DFT results

HSE06 gives a pair made of a vanadium substitutional on Si and a vacant C site in 4H-SiC in No. 186 (4H polytype, charge +1, spin 1, on the hexagonal site of C and the hexagonal site of Si, about C3v symmetry, nucleus: C with 4 Si at 1.88 to 1.89 Å, 3.83 Å from the atom with the most spin, mean of 3 alike) a ¹³C Fermi contact term a of 0.88 MHz, an axial component b of the carbon-13 hyperfine tensor (A∥ = a + 2b) of 0.34 MHz and an atomic spin population (Voronoi partitioning) of 0.001 electrons.